{"formula": "Cr1 Ni5", "sg": "P4/mmm, no. 123", "xc": "DFT (PBEsol)", "length of lattice vector a [Å]": 2.440, "unit cell dimension c [Å]": 10.54, "crystal density [g/cc]": 9.142, "avg. NN distance rNN [Å]": 2.440, "shortest interatomic contact [Å]": 2.440}
{"formula": "Al3 As1 P1 Sb1", "sg": "C222₁, no. 20", "case": "neutral vacancy on the Sb sublattice (VSb), 24-atom simulation cell, with respect to the elemental phases", "xc": "optB88-vdW", "remark": "doubtful: it includes the strain energy of another functional's geometry", "formation enthalpy [eV]": 2.90}
{"formula": "F8 Hf1 Sn2", "case": "neutral vacancy on the F sublattice (VF) (site 3 of 3) in a sheet, 33-atom simulation cell, with respect to the elemental phases", "xc": "HSE06 hybrid DFT", "formation enthalpy [eV]": 4.98}
{"formula": "Ti4MoC4N", "sg": "R-3m", "case": "S substituting for N, 1 in 4", "xc": "r2SCAN meta-GGA", "substitution energy [eV]": 2.43}